{"formula": "KAu3S2", "sg": "C2/m", "case": "-2.25% equibiaxial strain in (001)", "xc": "PBE", "calculated energy band gap [eV]": 1.08}
{"formula": "In2GaAs3", "sg": "I-4m2", "case": "+3% equibiaxial strain in (001)", "xc": "PET-OMAD-S (machine-learned potential)", "E_strained − E_unstrained [meV per atom]": 9.816, "average in-plane normal stress (+ tensile, − compressive) [GPa]": 1.959}
{"formula": "Ba2SrTi3O9", "sg": "Pm", "case": "+0.8% equibiaxial strain in (001)", "xc": "PET-MAD-S 1.6 (machine-learned potential)", "E_strained − E_unstrained [meV per atom]": 1.020, "average in-plane normal stress (+ tensile, − compressive) [GPa]": 1.583}
{"formula": "WMoS2Se2", "sg": "Pm", "case": "+2% equibiaxial strain in (001)", "xc": "PBE+D3(BJ)", "harmonic average of the effective mass of holes over crystal directions [m_e]": 0.707, "E_strained − E_unstrained [meV per atom]": 11.47, "average in-plane normal stress (+ tensile, − compressive) [GPa]": 4.779}
{"formula": "PbPS3", "case": "2D sheet, lattice fixed to that of SnPS3", "xc": "PBE", "ionization energy [eV]": 6.10}
{"formula": "Pb2MgSe2Te", "sg": "P-3m1", "case": "under uniaxial strain of +2.4% in the [0001] direction", "xc": "PBEsol", "volume per atom [Å³ per atom]": 27.5}
{"formula": "GaBAs2", "sg": "R3m", "xc": "PBE", "calculated lowest direct band-gap energy E_dir [eV]": 0.253}
{"formula": "TiV", "sg": "I41/amd", "case": "on the lattice of TiNb", "xc": "LDA", "DOS within ~0.2 eV of EF [states/eV per atom]": 2.356, "maximum site-projected spin moment [Bohr magnetons]": 0.000}